Simulation summary

crystal, symmetry, functional, remark, density of states within about 0.4 eV of the Fermi energy [states/eV per atom]
HfFeGe, P-62m, PBE, -, 0.676
cubic Hf4C3N, "Pm-3m, no. 221", PBEsol, -, 0.177
TiSe, Pnma, r2SCAN, -, 0.549
hexagonal WNbSe2Te2, "P-6m2, no. 187", LDA, doubtful, 0.511